Sc₄AlGe₇ (space group I4̄m2)
functional: r2SCAN
imaginary part of the interband dielectric function at 3 eV: 16
imaginary part of the interband dielectric function at 5 eV: 9.7

NaSr₃SbO₆ (space group R3̄c)
functional: r²SCAN shifted to the HSE06 gap
real part of the refractive index at 589 nm with the electric field perpendicular to c: 1.83
refractive index n_c at 589 nm: 1.82